DFT results

## hexagonal CsRbNi2Cl6 (No. 187), neutral Cl vacancy defect (VCl) (site 2 of 2), relative to the pure elements, supercell of 30 atoms
GGA-PBEsol results
remark: doubtful: it includes the strain energy of another functional's geometry
formation energy: 2.32 eV

## rhombohedral GaAlAs2 (No. 160), neutral As vacancy defect (VAs) (next to 4 Ga), relative to the pure elements, supercell of 32 atoms
GGA-PBEsol results
formation energy: 3.00 eV